Computed values

| formula | functional | charge on W in the first product from Hirshfeld population analysis [e] | length of the newly formed C–Br bond in the second product [angstrom] | Mayer bond order (MBO) of the newly formed C–Br bond in the second product | net charge on C in the second product from Hirshfeld population analysis [e] |
|---|---|---|---|---|---|
| gas-phase abstraction reaction of WBr₅ with CH₃ to give WBr₄ and CH₃Br | ωB97X-D3(BJ) | 0.36 | 1.93 | 1.00 | -0.10 |